First-principles data

MACE-MPA-0 (machine-learned potential) predicts that Ti2ZrSi2 (space group I4/mmm, tetragonal) has a K0 of 134 GPa.

PW91 predicts that GeC2O6 (space group C222, orthorhombic) has an atomic volume of 10.8 Å3/atom.

PBE gives InGaAlN3 (space group Cm, monoclinic) a unit-cell edge length a of 12.24 Å, a lattice constant b of 3.288 Å, a c-axis lattice parameter of 7.806 Å, a mass per unit volume of 5.547 g cm⁻³, an avg. NN distance rNN of 1.963 Å and a lattice angle β of the conventional cell of 104.9 °.

GFN1-xTB (tight binding) predicts that fluorite-type CoSi2 (space group Fm-3m) has a min. optical phonon freq. at Γ (imag. as negative) of 308.9 cm⁻¹.

LDA gives La2ScAlO6 (space group P4/mmm, tetragonal) a min. optical phonon freq. at Γ (imag. as negative) of -136.3 cm⁻¹.

PBEsol gives TaVO5 (space group P2_1/m, monoclinic) ([100] axis strained by +1%, remaining dimensions unchanged) an avg. NN distance rNN of 1.797 Å, a shortest center-to-vertex distance in the Ta coordination polyhedron of 1.861 Å and a longest Ta bond length in the first coordination shell of 2.226 Å.

r2SCAN predicts that GaAlSb2 (space group P-4m2) has a calculated Eg (direct) of 0.752 eV.

PBE predicts that Ni3Pd (space group Pmmn, orthorhombic) has an atomic volume of 12.1 Å3/atom.